First-principles data

formula, symmetry, functional, birefringence, index of refraction
HgTe₂O₅, #14, "r2SCAN, of the electrons alone, at long wavelengths", 0.322, 2.117
CuSbTe₂ (copper antimony ditelluride), #156, "HSE06, of the electrons alone, at long wavelengths", 1.343, 5.040